First-principles data

We ran PBE on Ni6SiSe2 in I4mm and found that its density of states within about 0.2 eV of the Fermi level is 0.577 states/eV per atom. When a sheet of VSe2 in #164 (4-layer stack) is calculated with vdW-DF-cx, the density of states within about 0.2 eV of the Fermi level is 0.683 states/eV per atom, the spin polarisation near the Fermi level is -2.10 % and the largest spin moment on one atom is 0.434 μB. We ran r2SCAN on Fe3Ni2 in #139 and found that its density of states within about 0.2 eV of the Fermi level is 0.660 states/eV per atom, its spin polarisation near the Fermi level is -61.24 % and its largest spin moment on one atom is 2.923 μB. As measured, Fe0.6Ni0.4 (alloy, Fm-3m) has an ordered moment of 2.44 μB (polycrystal, for Fe, 298 K, disordered, neutron scattering). When beta-tin-type InSb(100) in #119 (t_film = 8.7 Å) is calculated with PW91, the density of states within about 0.2 eV of the Fermi level is 0.450 states/eV per atom.